Simulation summary

[ωB97M-V/SMD//B3LYP-D4 with no outer waters] [GeCl2(OH)2(H2O)] (solvent: water), trigonal bipyramidal, singlet: E_HOMO = -10.880 eV, LUMO level (possibly a diffuse orbital) = 0.253 eV, continuum solvation free energy ΔG_solv = -71.3 kJ/mol, dipole moment = 5.44 D
[ωB97M-V/SMD//B3LYP-D4 with no outer waters] aqueous [PtCl2(OH)(H2O)]⁻ ion, square planar, singlet: E_HOMO = -8.578 eV, LUMO level (possibly a diffuse orbital) = 0.767 eV, continuum solvation free energy ΔG_solv = -276.6 kJ/mol, dipole moment relative to the centre of mass = 8.56 D
[ωB97M-V/SMD//B3LYP-D4 with no outer waters] [Si(C2H5O2)(OH)3] (solvent: water), tetrahedral, singlet, ligand bound by 1 alcohol O, protonated at alcohol O; ligand, in any protonation state: ethylene glycol: E_HOMO = -10.621 eV, LUMO level (possibly a diffuse orbital) = 0.724 eV, continuum solvation free energy ΔG_solv = -76.8 kJ/mol, dipole moment = 3.72 D
[ωB97M-V/SMD//B3LYP-D4 with no outer waters] [CuBr(H2O)4]⁺ dissolved in water, square pyramidal, doublet: E_HOMO = -9.785 eV, LUMO level (possibly a diffuse orbital) = -1.459 eV, continuum solvation free energy ΔG_solv = -352.8 kJ/mol, dipole moment relative to the centre of mass = 13.85 D
[ωB97M-V/SMD//B3LYP-D4 with no outer waters] aqueous [Ta(C2H4O2)(OH)3(H2O)], distorted octahedral, singlet, ligand bound by 2 alcohol O; ligand, in any protonation state: ethylene glycol: E_HOMO = -9.810 eV, LUMO level (possibly a diffuse orbital) = 0.753 eV, continuum solvation free energy ΔG_solv = -118.4 kJ/mol, dipole moment = 7.45 D
[ωB97M-V/SMD//B3LYP-D4 with no outer waters] [Sb(C3H2O4)(OH)(H2O)] (solvent: water), seesaw, singlet, ligand bound by 2 carboxyl O; ligand, in any protonation state: malonate: E_HOMO = -10.308 eV, LUMO level (possibly a diffuse orbital) = 0.584 eV, continuum solvation free energy ΔG_solv = -174.9 kJ/mol, dipole moment = 16.50 D
[ωB97M-V/SMD//B3LYP-D4 with no outer waters] [Co(C2H3N4)(H2O)5]⁺ dissolved in water, octahedral, quartet, ligand bound by 1 ring N; ligand, in any protonation state: 3-amino-1,2,4-triazole: E_HOMO = -9.173 eV, LUMO level (possibly a diffuse orbital) = 0.509 eV, continuum solvation free energy ΔG_solv = -334.9 kJ/mol, dipole moment relative to the centre of mass = 11.51 D
[ωB97M-V/SMD//B3LYP-D4 with no outer waters] aqueous [MoO3(C6H5O)]⁻ ion, tetrahedral, singlet, ligand bound by 1 phenolic O; ligand, in any protonation state: phenolate: E_HOMO = -8.607 eV, LUMO level (possibly a diffuse orbital) = 0.877 eV, continuum solvation free energy ΔG_solv = -253.3 kJ/mol, dipole moment relative to the centre of mass = 10.56 D